Simulation summary

We ran optB88-vdW//rev-vdW-DF2 on BI₃* dissociation to BI₂* + I* at the (110) surface of molybdenum (remark: the same calculation in rev-vdW-DF2 missed its lab check; no saddle, as the path falls straight to the products; a reactant or product has no intact minimum; further bonds break past the saddle) and found that its maximum energy along the proposed reaction path, relative to the adsorbed reactant is 0.01 eV and its top of the proposed energy profile, with the gas-phase reactant as the zero of energy is -1.48 eV. When an O atom (neighbours Ga at 1.83 Å (which has 4 O), In at 2.03 Å (5 O), In at 2.24 Å (6 O)) in a-In-Ga-O (cation ratio In:Ga = 1:1) (defect-free, melt-quenched sample 5, broadened by 1 eV, energy scale aligned to the experimental peak of ZnO) is calculated with r2SCAN with half a core hole (remark: such values missed their lab check; a learned potential made the glass), the rising-edge energy at 0.25 Mb in the O K-edge absorption spectrum is 531.60 eV, the normalized first moment of the O K-edge XAS spectrum over 528–548 eV is 538.67 eV, the energy position of peak 1 of 3 in the O K-edge X-ray absorption near-edge structure is 535.2 eV, the absorption peak position E_peak at the O K edge (peak 2 of 3) is 540.8 eV and the photon energy at the 3rd of 3 O K-edge absorption maxima is 545.8 eV. When the transition state of the gas-phase protolysis Ta((CH3)3CN)(N(CH3)2)3 + N2H4 → Ta((CH3)3CN)(N(CH3)2)2(NH2NH) + HN(CH3)2 (singlet path) is calculated with ωB97X-D3(BJ), the interatomic distance R(H-N) of the incipient bond is 1.40 Å and the Mayer bond order between the bond-forming H and N atoms is 0.35. We ran r2SCAN on Sc on Al's site in Al7BN8 (Cm) (an ordered alloy, on the 4b site with 4 N neighbours at a mean 1.90 Å) (remark: this charge state isn't settled) and found that its distance between Sc and its nearest neighbor N in the +3 charge state is 2.00 Å and its Sc off-site displacement, q = +3 is 0.94 Å. We ran r2SCAN+rVV10//rev-vdW-DF2 on adsorbed AlH₃(N(CH₃)₃) on Rh(111) bearing 11.9 preadsorbed Al per nm² (surface cell area 1.01 nm²) (remark: the same calculation in rev-vdW-DF2 missed its lab check on clean surfaces; it may split as it lands; the search may have missed a lower arrangement of the layer; the slab's lower magnetic state isn't used) and found that its E_ads − E_ads(clean surface), positive if weaker is 2.54 eV. We ran r2SCAN on HSE06 geometries on the (V_{C}–Sn_{C}) defect complex in diamond (carbon) (charge -1, spin 1/2, about C2h symmetry, nucleus: C with 4 C at 1.54 to 1.55 Å, 2.41 Å from the atom with the most spin, mean of 4 alike) (remark: in a test radical the isotropic part was over 25% off the all-electron value) and found that its ¹³C Fermi contact term a is 11.8 MHz and its b(¹³C) (where A∥ = a + 2b) is 1.89 MHz. When a neutral Sb atom on N's site in GaN(11-20) surface without adsorbates (1.14 nm² surface cell) is calculated with rev-vdW-DF2//r2SCAN+rVV10 (remark: r2SCAN+rVV10 missed its lab check), the ΔE_seg, 5th atomic layer → surface layer (< 0 if favourable) is -5.89 eV and the energy change on moving the substituent from the fifth atomic layer to the fourth (negative if favourable) is -0.14 eV. We ran r2SCAN+rVV10 on r2SCAN geometries on cleavage through a sheet of Cu on Ru sites in the (0001) plane of Ru (P63/mmc) (15.79 Cu per nm² or 1 per primitive cell of the plane, neutral cell, cut between atomic planes 2.13 Å apart) (remark: not checked against measurements) and found that its relaxed W_sep (total for the two surfaces) is 4.54 J/m^2. When CdTe:Cu (F-43m, N_Cu = 9.0×10²⁰ cm⁻³, 6.25% of Cd sites) (periodic doping, neutral charge state, lattice vectors held at pristine r2SCAN+rVV10 values, SOC off) is calculated with LAK on r2SCAN geometries (remark: the same calculation in HSE06 missed its lab check), the calculated band gap change of the undoped host at the same hole concentration in a jellium background is 0.014 eV, the absorption-edge blueshift for the pristine host with as many holes and a uniform compensating background is 0.385 eV, the conductivity effective mass of the undoped host with an equal hole concentration in jellium is 0.649 m₀ and the unscreened plasma energy of the undoped host at the same hole concentration with a jellium background is 1.39 eV. When In at the coincidence interface of Mo(110) with O-terminated α-quartz SiO2(0001) (one solute atom per 1.19 nm², matched at 17:6 surface cells, rotated by 4.7°, SiO2 strained by -0.9% and -4.3%) is calculated with RPBE (remark: the same calculation in r2SCAN missed its lab check; an idealized interface, with no sites tried inside the SiO2; the partner has distorted; the conductor would break within itself first; the fracture surfaces are metastable; the bare oxygen-rich face may have a lower form), the solute-induced change in the work of separation per solute atom in the Rice-Wang model, solute on the Mo side after fracture (negative = embrittling) is -2.89 eV. When an In atom (bonded to 5 O at 2.05 to 2.24 Å) in a-InGaZnO (In:Ga:Zn = 3:1:1) (quenched structure 7, no defects) is calculated with r2SCAN with semicore states (remark: such values missed their lab check, which had only other elements; a learned potential made the glass), the ¹¹⁵In quadrupolar coupling constant C_Q is 310 MHz. We ran HSE06 on r2SCAN geometries on an O atom (bonded to 2 Ga and 1 Zn; 3.73 Å from the defect) at an O vacancy (charge 0; the missing O was bonded to 3 Ga; nearest metals Ga at 1.5 Å, Ga at 1.6 Å, Ga at 2.1 Å, Ga at 3.6 Å and Ga at 3.7 Å) in amorphous Ga-Zn oxide (Ga:Zn = 5:1) (remark: such values missed their lab check; a learned potential made the glass) and found that its ¹⁷O quadrupolar coupling constant C_Q is 5.06 MHz. We ran r2SCAN ΔSCF on r2SCAN+rVV10 geometries on a Cl atom (bonded to Si of the surface; one of 2 alike) of reacted Cl2 (split into 2 × Cl (on Si)) on clean β-Si₃N₄(0001) surface (surface coverage 0.67 nm⁻²) (remark: its lab check passed, but had no case like this; the surface is metastable, as it has a lower form; other products may be lower) and found that its BE(Cl 2p3/2) relative to E_vac of the surface prior to adsorption (single-line experimental calibration) is 204.59 eV. When an added In atom in titanium silicon carbide (P6₃/mmc) (having replaced one Si by kick-out, that Si pushed off its site) is calculated with r2SCAN, the net Bader charge of indium is -0.61 e, the In site moment, m(In) is 0 μ_B, the relaxation volume is 17.5 Å^3, the nearest In–Ti separation is 2.77 Å, the nearest In–Si separation is 3.00 Å and the nearest In–C separation is 3.59 Å. When an Al atom (in AlCl2; bonded to 2 Cl, and to 2 N and Ga of the surface) of reacted AlCl3 (split into AlCl2 (on Ga and N) and Cl (on Ga)) on bare GaN(10-10) (coverage 1.01 per nm²) is calculated with HSE06 ΔSCF on r2SCAN+rVV10 geometries (remark: its lab check passed, but had no case like this; its calibration, in a metal, may not carry over; other products may be lower), the BE(Al 2p3/2) relative to E_vac of the surface prior to adsorption (single-line experimental calibration) is 79.67 eV. When the (Y_{Hf}–N_{O}) defect complex in hafnon (hafnium silicate) (charge 0, spin 1, about Cs symmetry, nucleus: N with 1 Si at 1.77 Å, 1 Hf at 2.23 Å and 1 Y at 2.68 Å, part of the defect and with the most spin) is calculated with r2SCAN on HSE06 geometries, the ¹⁴N quadrupole coupling constant e²qQ/h is -5.08 MHz and the site spin magnetisation (Voronoi-cell integration) is 1.629 electrons. When Sb on Y's site in cubic Y2O3 (Ia-3) (on the Y site with 6 O neighbours at a mean 2.28 Å, net spin 1 μB at charge -3 and 0 μB at charge -4) is calculated with HSE06 (remark: it has rearranged away from the named sites; one charge is never the lowest (negative U); the same atoms are lower as another defect; the host also self-traps holes; such energies were too low in their lab check), the vertical optical emission energy, defect to valence band, charge -4 before capture is 4.01 eV. We ran r2SCAN on an O atom (of a hydroxyl; neighbours Zn at 2.18 Å (which has 6 O), In at 2.20 Å (3 O), In at 2.28 Å (6 O); H at 1.001 Å; 1.0 Å from the defect) at interstitial H (charge -1; as a hydroxyl; nearest metals Zn at 2.2 Å, In at 2.4 Å, In at 2.6 Å, In at 2.8 Å and Ga at 3.3 Å) in a-InGaZnO (In:Ga:Zn = 2:3:1) (remark: not checked against measurements; a learned potential made the glass; metals trap two of the electrons, and in HSE06 such forms are almost never as stable as charge +1; without the cell's charged background, about 0.2 eV higher per unit of positive charge; with the core hole its sign may differ) and found that its initial-state O 1s binding energy relative to the average for oxygen in the defect-free film is 0.63 eV and its O 1s binding energy shift without final-state effects, relative to the same atom in the absence of the defect is 0.80 eV. We ran B3LYP-D4/C-PCM on the intermediate of water-mediated Si-N bond cleavage in Si(OH)₃-N(CH₃)SiH₃ (SiCN cluster model) in aqueous solution (3 further explicit waters, in pure water, associative path; at this point: adduct) and found that its interatomic distance r(Si-N) for the bond to the departing group is 1.983 Å. When an O atom (neighbours Zn at 2.00 Å (which has 4 O), Zn at 2.00 Å (3 O), Zn at 2.14 Å (4 O), In at 2.22 Å (6 O); 3.25 Å from the defect) at an O vacancy (charge 0; the missing O was bonded to 4 Zn; nearest metals Zn at 1.6 Å, Zn at 1.8 Å, Zn at 1.8 Å, Zn at 2.2 Å and Zn at 2.7 Å) in amorphous In-Zn oxide (In:Zn = 1:5) is calculated with r2SCAN (remark: such values missed their lab check; a learned potential made the glass; it may ionize in a larger cell), the ¹⁷O quadrupolar coupling constant C_Q is 0.81 MHz and the ηQ is 0.49. When the reaction CH3Cl(g) → CH3* + Cl* (dissociative adsorption) at the two atoms of one dimer (bare Si and bare Si) on 3C-SiC(001)-2x1, H-covered except at the site (1.52 nm² surface cell) is calculated with transition-state theory on HSE06-D3(BJ)//r2SCAN+rVV10 (remark: r2SCAN+rVV10 missed its lab check on barriers), the decadic logarithm of the rate per available site in 1/s, from the gas phase over the barrier, at 1 Torr and 1100 °C is 3.9, the decadic logarithm of the rate per available site in 1/s, from the gas phase over the barrier, at 1 Torr and 1350 °C is 3.9, the decadic logarithm of the rate per available site in 1/s, from the gas phase over the barrier, at 1 Torr and 1600 °C is 3.9, the log10 of the surface reaction rate constant in s⁻¹, starting from the adsorbed state, at 1100 °C is 11.4, the log10 of the surface reaction rate constant in s⁻¹, starting from the adsorbed state, at 1350 °C is 11.7 and the log10 of the surface reaction rate constant in s⁻¹, starting from the adsorbed state, at 1600 °C is 12.0. We ran DD-PBE0 on HSE06 geometries on the point defect Mnᵢ in germanium (at the measured lattice, charge +2, spin 5/2, about Td symmetry, nucleus: Ge with 4 Ge at 2.45 to 2.53 Å and 1 Mn at 2.88 Å, 2.88 Å from the atom with the most spin, mean of 6 alike) and found that its site spin magnetisation (Voronoi-cell integration) is 0.036 electrons. We ran RPBE on a single W adatom on the Cu_0.75Au_0.25 top layer of Cu(111) (remark: not checked against measurements; the added element's arrangement is assumed) and found that its lowest hopping diffusion barrier is 0.194 eV and its surface exchange barrier is 0.614 eV. We ran optB88-vdW//rev-vdW-DF2 on atomic chlorine adsorbed on iridium (111) with AlCl preadsorbed at 4.8 per nm² (surface cell area 1.03 nm²) (remark: the same calculation in rev-vdW-DF2 missed its lab check on clean surfaces) and found that its ΔE_ads (negative for stable adsorption) is -2.97 eV and its E_ads − E_ads(clean surface), positive if weaker is 0.14 eV. When the point defect Hᵢ in tungsten disilicide (I4/mmm) (ground-state configuration, H adjacent to 2 Si and 2 W) is calculated with r2SCAN (remark: rough, from a coarse k-mesh), the relaxation volume is 3.0 Å^3. We ran r2SCAN+rVV10 on the reaction Si-O + HCl → Si-Cl + H-O of one molecule with one Si-O bond in non-crystalline Al₂SiO₅ (for cleavage of one typical 1.59 Å bond between the Si under attack (bound to 4 O) and the departing O (bound to 1 Si and 1 Al, bond angle 143°)) (remark: a learned potential made the glass; the molecule splits at another bond first) and found that its zero-point energy correction to the reaction energy (relative to the free gas and the empty glass) is 0.15 eV. We ran PBEsol on a 4-atom iron cluster adsorbed on the α-cristobalite SiO₂(101) surface bearing 2.4 trimethylsiloxy and 2.4 OH groups per nm² (non-reacted adsorption configuration) (remark: the same calculation in r2SCAN+rVV10 missed its lab check; may include a change of the surface itself; an atom lies within the surface; a lower flat form between the capping groups may have been missed; rests on an intact structure that is metastable against reacting with the surface; the flat form isn't level) and found that its heaped or upright form energy, taken relative to the flat-lying form is -2.30 eV. When AlSb (space group F-43m) doped with Sn to 1.1×10²¹ cm⁻³ (6.25% substitution of Al) (periodic doping, neutral charge state, lattice vectors held at pristine r2SCAN+rVV10 values, SOC off) is calculated with TASK on r2SCAN geometries (remark: not checked against measurements), the energy of the L-point electron valley measured from the conduction-band edge, without doping is 0.373 eV and the Ec(Γ) − E_CBM in the undoped host is 0.956 eV. When the (Zn_{Al}–Ge_{Al}) defect complex in aluminum nitride (charge-state-specific ground-state geometry) is calculated with HSE06 (remark: not checked against measurements), the relaxation volume in charge state 0 is 4.3 Å^3, the strain derivative of the formation energy in charge state 0 under tensile biaxial strain in the (001) plane is -66 meV/%, the lowest slope of formation energy vs. tensile strain among defect orientations, uniaxial stress along [100], charge 0 is -27 meV/% and the dE_f/dε for uniaxial stress ∥ [100] (ε > 0 in tension, q = 0, max. over orientations) is -21 meV/%. When gas-phase silyl group transfer between IrCl₃ and SiHCl₃ producing Ir(SiCl₃)Cl₂ and HCl is calculated with CCSD(T)//ωB97X-D3(BJ) (remark: not checked against measurements; a large T1 diagnostic; strong spin-orbit coupling is left out), the reaction enthalpy ΔHr (298 K) is -82.5 kJ mol⁻¹. When Zr on Sc's site next to Zr on Sc's site in cubic Sc2O3 (Ia-3) (charge -2, on the Sc site with 6 O at 2.08 to 2.16 Å, atom: Zr with 6 O at 2.04 to 2.46 Å, part of the defect) is calculated with HSE06 ΔSCF on r2SCAN geometries (remark: such values missed their lab check, which had only other elements; less sure, as charge may have moved towards the hole), the ΔEB(Zr 3d) relative to Zr_Sc (q = +1) is -3.43 eV. We ran r2SCAN on NbAl3 (I4/mmm) (D022 structure, in uniaxial strain normal to (100), lateral lattice held) (remark: past the first instability in r2SCAN) and found that its energy relative to the unstrained structure at 18% tensile strain is 317.5 meV atom⁻¹, its energy relative to the unstrained structure at 21% tensile strain is 408.5 meV atom⁻¹, its energy relative to the unstrained structure at 24% tensile strain is 502.8 meV atom⁻¹, its energy relative to the unstrained structure at 27% tensile strain is 597.1 meV atom⁻¹ and its energy relative to the unstrained structure at 30% tensile strain is 689.3 meV atom⁻¹.